The (001) surface of wilkmanite (Ni3Se4) in C2/m (5.3 Å film) was studied in r²SCAN, where its surface energy equals 0.71 J/m². Within LDA, the (11-20) surface of CuCrS<sub>2</sub> in No. 160 (6.9 Å thin film) is found to have a work function of 4.94 eV. Within PBE, MgCd<sub>4</sub>Se<sub>3</sub>Te<sub>2</sub> in No. 160 (remark: doubtful: it includes the strain energy of another functional's geometry) is found to have an energy of formation of -0.64 eV per atom. Within HSE06@PBE, WSTe in No. 160 is found to have a calculated smallest direct gap of 1.944 eV. Within vdW-DF-C09, Sc<sub>W</sub> (next to 6 Se) in WSeTe in No. 187 (1 of 8 replaced) (remark: doubtful: it includes the strain energy of another functional's geometry) is found to have a substitution energy of -1.62 eV. The (100) surface of VWN2 in Imm2 (8.4 Å film) was studied in PBEsol, where its calculated band gap equals 0.00 eV. Within PBEsol, Ta<sub>8</sub>NbWC<sub>10</sub> in No. 10 is found to have a volume of 10.9 Å³ per atom. Within PBEsol, the (11-20) surface of Cd<sub>3</sub>S<sub>2</sub>Se in No. 164 (7.7 Å thin film) is found to have a surface energy of 0.60 J/m². Within PBE, neutral Se<sub>i</sub> in antifluorite Li<sub>2</sub>Se (48-atom supercell, Se-rich conditions) is found to have a defect formation energy of 1.75 eV. Within PBE, InCu<sub>3</sub>O<sub>2</sub> in No. 3 is found to have a shortest distance between two atoms of 1.827 Å. In the lab, bulk Se0.5Te0.5 (alloy, P3121) shows an optical gap of 0.75 eV (approximate, nominal composition, optical absorption). Within WC, the (110) surface of TeSe in No. 123 (17.2 Å thin film) is found to have a calculated band gap of 0.00 eV. Within PBEsol, the (10-10) surface of Mg2CdO3 in P-3m1 (10.8 Å film) is found to have a work function of 3.48 eV. Ni substituting for Zn in CoZnO3 in R-3 (1 in 8) was studied in PBE (remark: doubtful), where its calculated gap between filled and empty levels equals 0.000 eV. Within PBEsol, a neutral Ti vacancy in ZrTiO4 in P2/c (36-atom cell) is found to have a largest spin moment on one atom of 0.678 μB. The (100) surface of Ga<sub>2</sub>AlAsSb<sub>2</sub> in No. 44 (6.4 Å thin film) was studied in PBEsol+D3(BJ) (remark: doubtful), where its work function equals 4.74 eV. Within GFN1-xTB (tight binding), ordered Sn<sub>0.125</sub>Ge<sub>0.125</sub>Si<sub>0.75</sub> in No. 38 is found to have a calculated band gap of 0.00 eV.